Formula & Symmetry & Case & Functional & Remark & Result \\
\hline
Sr$_2$MnRh$_4$Sb$_3$ & P-4m2 & - & HSE06 hybrid DFT & not the ground state & E$_f$ -0.8 eV/atom \\
AuCuIn & I4mm & point defect Sn$_{\mathrm{In}}$, 20% Sn & MS-PBEl & - & electronic DOS in a window of about ±0.4 eV centered on the Fermi energy 0.304 states/eV per atom \\
RbGeFBr$_2$ & P2$_1$/m & point defect Bi$_{\mathrm{Ge}}$, 1 in 6 & GGA-PBEsol & - & net spin magnetization integrated over the cell 1 μB; maximum local spin moment 0.136 μB \\
MnAu$_4$Al$_2$ & I4/mmm & point defect Mg$_{\mathrm{Mn}}$, 1 in 4 & r2SCAN meta-GGA & doubtful: it relaxed to a cell whose proportions differ from the given one's by over 8% & substitution energy E$_{sub}$ -0.3 eV \\
ordered Mg$_2$Al$_{0.5}$Ga$_{1.5}$Te$_2$Se$_3$ & Cm & - & BEEF-vdW & - & average volume per atom 28 Å3/atom \\
Co$_4$NiPt$_4$Cu & Cm & - & EAM (force field) & - & shear modulus (VRH average) 51.30 GPa; polycrystalline Young's modulus (Hill) 141.7 GPa; maximum zone-centre vibrational frequency of the computational cell 294.9 cm⁻¹; mixing energy relative to Co$_4$Ni$_5$Cu and Co$_4$Pt$_5$Cu in the Cm structure -38.77 meV atom⁻¹; polycrystalline Poisson's ratio ν (Hill average) 0.381; longitudinal wave speed c$_L$ in a polycrystal 4.181 km s⁻¹ \\
VTiTaC$_3$ & P3m1 & point defect Vac$_{\mathrm{C}}^{×}$ (next to 3 Ta and 3 Ti), 24-atom cell & DFT-LDA & - & electronic DOS in a window of about ±0.4 eV centered on the Fermi energy 0.415 states/eV per atom \\
Cs$_2$PdS$_2$ & Immm & point defect P$_{\mathrm{S}}$, 1 in 14 & WC & - & net spin magnetization integrated over the cell 1 μB; maximum local spin moment 0.536 μB \\
ScNiAl$_2$ & - & film, in (001) orientation,, about 13 Å thick, with Sn for the outermost Al & GGA-PBEsol & - & work function φ 4.5 eV \\
InGaSSe$_2$ & R3m & atomically thin sheet, 2 layers & r2SCAN+rVV10 & doubtful & work function φ 4.0 eV \\
Ba$_3$SeF$_3$ & R-3 & - & r2SCAN meta-GGA & - & unit-cell edge length a 7.767 Å; lattice parameter c 22.41 Å \\
Fr$_3$RbCu$_4$ & Pmmm & - & HSE06 hybrid DFT & - & calculated bandgap 0.0 eV \\
Ti$_2$CuSn & P4/mmm & point defect V$_{\mathrm{Sn}}^{×}$, 32-atom cell, from the pure elements & HSE06 hybrid DFT & doubtful: it includes the strain energy of another functional's geometry & E$_f$ 3.9 eV \\
AuAg & Pmma & (110) surface, 12.2 Å film & AM05 & - & γ$_{surf}$ 1.3 J m⁻² \\
AlIn3O4 & Amm2 & - & HSE06 hybrid DFT & - & electron band mass 0.23 mₑ \\
NbCu$_2$ & P6$_3$/mmc & - & PET-MAD-S 1.6 (machine-learned potential) & - & average volume per atom 14 Å3/atom \\